* silanol-terminated SiO₂ (α-cristobalite, (101) face) with 4.9 single ≡Si–OH sites per nm², S atom (in C2H7NSSb; bonded to H and Sb) of the adsorbed product of the step O-Sb(NMe2)2* + H2S → O-Sb(NMe2)(SH)* + HNMe2 (earlier: Sb(NMe2)3 binds at O-H and loses NMe2 as HNMe2), surface coverage 0.61 nm⁻²: r2SCAN ΔSCF on r2SCAN+rVV10 geometries (remark: its lab check passed, but had no case like this; the product may have lower forms; less sure, as electrons probably drifted into a level that the hole pulls down) S 2p3/2 BE (vs. E_vac of the adsorbate-free surface, one-point calibration to experiment) 168.49 eV